First-principles data

a-Al2O3–SiO2–ZrO2 (53.8 mol% Al2O3, 38.5 mol% SiO2, 7.7 mol% ZrO2) by r²SCAN+rVV10 (remark: a learned potential made the glass) -> cv (harmonic, 100 K) 0.228 J g⁻¹ K⁻¹, cv (harmonic, 150 K) 0.388 J g⁻¹ K⁻¹, cv (harmonic, 200 K) 0.528 J g⁻¹ K⁻¹, cv (harmonic, 250 K) 0.644 J g⁻¹ K⁻¹, cv (harmonic, 300 K) 0.737 J g⁻¹ K⁻¹, cv (harmonic, 400 K) 0.869 J g⁻¹ K⁻¹
a-S68Ge16Sb10As6 by r²SCAN+rVV10 (remark: a learned potential made the glass) -> cv (harmonic, 100 K) 0.267 J g⁻¹ K⁻¹, cv (harmonic, 150 K) 0.346 J g⁻¹ K⁻¹, cv (harmonic, 200 K) 0.395 J g⁻¹ K⁻¹, cv (harmonic, 250 K) 0.425 J g⁻¹ K⁻¹, cv (harmonic, 300 K) 0.445 J g⁻¹ K⁻¹, cv (harmonic, 400 K) 0.466 J g⁻¹ K⁻¹
a-Te55Sb34In11 by r²SCAN+rVV10 (remark: a learned potential made the glass) -> cv (harmonic, 500 K) 0.199 J g⁻¹ K⁻¹, cv (harmonic, 600 K) 0.200 J g⁻¹ K⁻¹
a-GeO2–Bi2O3–Al2O3 (85.1 mol% GeO2, 11.5 mol% Bi2O3, 3.4 mol% Al2O3) by r²SCAN+rVV10 (remark: a learned potential made the glass) -> cv (harmonic, 500 K) 0.488 J g⁻¹ K⁻¹, cv (harmonic, 600 K) 0.507 J g⁻¹ K⁻¹
a-CaO–SiO2 (50 mol% CaO, 50 mol% SiO2) by r²SCAN+rVV10 (remark: a learned potential made the glass) -> cv (harmonic, 500 K) 0.901 J g⁻¹ K⁻¹, cv (harmonic, 600 K) 0.945 J g⁻¹ K⁻¹
a-C45H15N23Si17 (3.127 g/cc) by r²SCAN+rVV10 (remark: a learned potential made the glass; the glass is under strong stress; the alloy has partly unmixed) -> cv (harmonic, 100 K) 0.117 J g⁻¹ K⁻¹, cv (harmonic, 150 K) 0.255 J g⁻¹ K⁻¹, cv (harmonic, 200 K) 0.402 J g⁻¹ K⁻¹, cv (harmonic, 250 K) 0.550 J g⁻¹ K⁻¹, cv (harmonic, 300 K) 0.691 J g⁻¹ K⁻¹, cv (harmonic, 400 K) 0.934 J g⁻¹ K⁻¹
amorphous HfO2-doped ZrO2 (13 mol% HfO2) by r²SCAN+rVV10 (remark: a learned potential made the glass) -> cv (harmonic, 100 K) 0.163 J g⁻¹ K⁻¹, cv (harmonic, 150 K) 0.257 J g⁻¹ K⁻¹, cv (harmonic, 200 K) 0.331 J g⁻¹ K⁻¹, cv (harmonic, 250 K) 0.384 J g⁻¹ K⁻¹, cv (harmonic, 300 K) 0.423 J g⁻¹ K⁻¹, cv (harmonic, 400 K) 0.471 J g⁻¹ K⁻¹
amorphous Sb45Te55 by r²SCAN+rVV10 (remark: a learned potential made the glass) -> cv (harmonic, 500 K) 0.198 J g⁻¹ K⁻¹, cv (harmonic, 600 K) 0.199 J g⁻¹ K⁻¹
a-HfO2–Al2O3–TiO2 (47.6 mol% HfO2, 22 mol% Al2O3, 30.5 mol% TiO2) by r²SCAN+rVV10 (remark: a learned potential made the glass) -> cv (harmonic, 500 K) 0.508 J g⁻¹ K⁻¹, cv (harmonic, 600 K) 0.529 J g⁻¹ K⁻¹
amorphous Zr83W17 oxide by r²SCAN+rVV10 (remark: a learned potential made the glass) -> cv (harmonic, 100 K) 0.167 J g⁻¹ K⁻¹, cv (harmonic, 150 K) 0.258 J g⁻¹ K⁻¹, cv (harmonic, 200 K) 0.329 J g⁻¹ K⁻¹, cv (harmonic, 250 K) 0.381 J g⁻¹ K⁻¹, cv (harmonic, 300 K) 0.419 J g⁻¹ K⁻¹, cv (harmonic, 400 K) 0.468 J g⁻¹ K⁻¹
amorphous Ti56Nb44 oxide by r²SCAN+rVV10 (remark: a learned potential made the glass) -> cv (harmonic, 100 K) 0.218 J g⁻¹ K⁻¹, cv (harmonic, 150 K) 0.342 J g⁻¹ K⁻¹, cv (harmonic, 200 K) 0.440 J g⁻¹ K⁻¹, cv (harmonic, 250 K) 0.514 J g⁻¹ K⁻¹, cv (harmonic, 300 K) 0.569 J g⁻¹ K⁻¹, cv (harmonic, 400 K) 0.641 J g⁻¹ K⁻¹
a-In2O3-Ga2O3 (34 mol% Ga2O3, balance In2O3) by r²SCAN+rVV10 (remark: a learned potential made the glass) -> cv (harmonic, 100 K) 0.175 J g⁻¹ K⁻¹, cv (harmonic, 150 K) 0.255 J g⁻¹ K⁻¹, cv (harmonic, 200 K) 0.316 J g⁻¹ K⁻¹, cv (harmonic, 250 K) 0.360 J g⁻¹ K⁻¹, cv (harmonic, 300 K) 0.393 J g⁻¹ K⁻¹, cv (harmonic, 400 K) 0.434 J g⁻¹ K⁻¹